First-principles data

We ran DFT-r2SCAN on Ba5Pt2AlO11 (Pnma, No. 62) and found that its magnetization M is 0.05 μB/atom.